First-principles data

Compound & Symmetry & System & Method & Remark & Result \\
\hline
orthorhombic Al$_{6}$Re & Cmcm & V_AlV_Re & r2SCAN meta-GGA & not checked against measurements; a lower path may exist; may depend on the cell's size; uses lower magnetic states in which it wasn't relaxed & migration volume along a 1.1 Å3; ν$_{0}$ (Vineyard), a-axis hop 360 THz; absolute value of the saddle-point imaginary phonon frequency for diffusion along a 3.0 THz \\
Si(100)-(2×1), with one H on each dimer atom, then modified (H replaced by Cl: 6.8 per nm²) & - & recoil ejection of SiCl from the surface, kick along the outward normal to the group SiCl as a whole, which has 3 Si-Si bonds to the surface and whose Si lies 1.94 Å below the highest atom, 1.18 nm² cell at 0 K & RPBE on r²SCAN geometries & the same calculation in r2SCAN missed its lab check on differences between elements' cohesive energies & frozen-geometry removal energy E$_{rem}$ of neutral SiCl 5.38 eV \\
bare TiN(100) against amorphous SiO$_{2}$ terminated by 4.1 OH per nm² & - & initial uptake of tricarbonyl(trimethylenemethane)ruthenium after the inhibitor butylamine (100 Pa; a layer with a one-molecule gap in each cell wherever it stays), precursor at 10 Pa & transition-state theory on optB88-vdW//r²SCAN+rVV10 (no better than guessing on published processes) & r2SCAN+rVV10 missed its lab check on sticking probabilities; first steps on ideal surfaces, not a film's selectivity; one patch of a glass that a learned potential made; the reference surface relaxed to a lower form; the slab has a lower form; this approach missed its lab check on selectivity; uptake on TiN(100) is rough & orders of magnitude in uptake-rate ratio, TiN(100) over SiO$_{2}$, at 150 °C -20.8 \\
trimethylgallium, Ga(CH3)3, on bare Pt(111) & - & coverage 0.94 per nm², reacted: split into GaCH3 (on Pt) and 2 × CH3 (on Pt), 2 Ga-C bonds opened & vdW-DF2 & - & minimum Ga-Pt distance between adsorbate Ga and surface Pt 2.52 angstrom \\
non-crystalline Ga-Zn oxide of metal composition Ga:Zn = 1:5 & - & O atom (bonded to 4 Zn; 3.96 Å from the defect) at interstitial H (charge +1; as a hydroxyl; nearest metals Zn at 2.4 Å, Zn at 2.6 Å, Zn at 2.6 Å, Zn at 3.0 Å and Ga at 3.0 Å) & LAK on r²SCAN geometries & such values missed their lab check; a learned potential made the glass & C_Q(¹⁷O) -1.45 MHz \\
amorphous mixed oxide of indium, gallium and zinc in the atomic proportions 1:3:2 & - & O atom (bonded to 1 In and 2 Ga at 1.84 to 2.11 Å), defect-free, quenched sample 1 & r²SCAN with semicore states & such values missed their lab check; a learned potential made the glass & C_Q(¹⁷O) 5.13 MHz \\
O_N–V_Al complex at the 180° domain wall parallel to (11$\bar{2}$0) in wz-AlN & - & the armchair inversion boundary, charge -2, defect at (0.333, 0.667, 0) and (-0.333, 0.333, 0) of the non-polar parent's cell, one defect per 107 Å² of wall & r²SCAN+rVV10 & not checked against measurements; uncorrected for its images' field, which can attract the wall & defect–wall interaction energy, with attraction counted as positive 0.402 eV; magnitude of ΔE between the domains on either side of the wall 0.000 eV \\
cubic NTi & Fm$\bar{3}$m & helium trapped by the titanium vacancy & r2SCAN meta-GGA & not checked against measurements & log₁₀ c$_{v}$ for 50% He trapping at 100 °C (c$_{v}$ in vacancies per host atom) -53.9; log₁₀ c$_{v}$ for 50% He trapping at 400 °C (c$_{v}$ in vacancies per host atom) -30.0; log₁₀ c$_{v}$ for 50% He trapping at 800 °C (c$_{v}$ in vacancies per host atom) -18.9 \\
RuAl & Pm-3m & Cl trapped at a vacancy of Ru, Cl next to 8 Al and 3 Ru & r2SCAN meta-GGA & - & energy quantum of the softest of the three localised chlorine vibrations with the host held fixed 13 meV; energy quantum of the second-highest of the three localised chlorine vibrations with the host held fixed 16 meV; highest Cl vibrational frequency ħω in the rigid-lattice approximation 22 meV \\
GaF3(01-12) at its fivefold site & - & reaction Ga(hfac)* + F* + Hhfac(g) → Ga(hfac)2* + HF(g) at a top Ga atom (originally bonded to 5 F), 2.01 nm² cell & HSE06-D3(BJ)//r²SCAN+rVV10 & not checked against measurements; a state may be metastable & energy of reaction for ligand uptake 0.89 eV \\
amorphous In-Ga-Zn oxide (In:Ga:Zn = 1:1:2) & - & In atom (bonded to 6 O; 3.76 Å from the defect) at interstitial H (charge -1; as H on metal; nearest metals In at 1.8 Å, In at 1.9 Å, Zn at 2.2 Å, Zn at 2.9 Å and Zn at 3.2 Å) & r2SCAN meta-GGA & not checked against measurements; a learned potential made the glass; usually not the lowest form at this charge; includes a lasting rearrangement of the glass; without the cell's charged background, about 0.2 eV higher per unit of positive charge; with the core hole its sign may differ & In 1s binding energy shift in the initial-state approximation, relative to the In mean in the pristine film 0.02 eV; initial-state contribution to the In 1s binding energy shift, referenced to the same atom with no defect present 0.06 eV \\
HfO$_{2}$($\bar{1}$11) (monoclinic, hydroxylated, terminal OH 2.3/nm², bridging OH 2.3/nm²) & - & band of the bend of OH bonded to Hf (one mode per cell) at the reacting site before the step OH* + CF3COOH → O2CCF3* + H2O, 1.3 nm² cell & DFT (PBEsol) & such values missed their lab check in r2SCAN+rVV10 & wave number (harmonic) 685 cm-1 \\